| Crystal | Case | Functional | Change in the cell's outward dipole (at the transition state, from the surface before the step) [e Å] | Change in the cell's outward dipole (with the products adsorbed, from the surface before the step) [e Å] |
|---|---|---|---|---|
| slab of Si(110) whose top-layer atoms are each capped with one H | etch step (*Si)(*SiH)2SiH + H2(g) → (*Si)(*SiH)SiH2 + *SiH2 (H2 breaking the Si-Si chain bond), 1.25 nm² supercell | r²SCAN+rVV10 | 0.00 | -0.01 |